Calculated properties

Formula, System, Functional, Remark, "min. d(H–Ru), adsorbate H to surface Ru [angstrom]"
SiH3 adsorption complex on clean Ru(0001), "coverage 0.99 per nm², intact", vdW-DF2, "at best metastable, as a reacted form is lower in r2SCAN+rVV10", 1.75